Compound & Symmetry & Theory & Energy to give off solid As [eV per As atom] & Mass that the first step gives off as As [%] \\
\hline
orthorhombic iron diarsenide & Pnnm, #58 & r2SCAN meta-GGA & 0.19 & 36.4 \\